formula, space group, functional, softest optical mode frequency at q = 0 (negative if unstable) [cm-1]
ZnGa₂Se₄, "P-42m, tetragonal", DFT-PBEsol, 72.82